With r2SCAN+rVV10//rev-vdW-DF2, we obtain for CH₃CHCHC(CH₃)O* → CH₃CCHC(CH₃)O* + H* on Al/Ni-terminated NiAl(110) (remark: not checked against measurements) a reaction energy E_rxn, non-interacting separate adsorbates of 0.26 eV.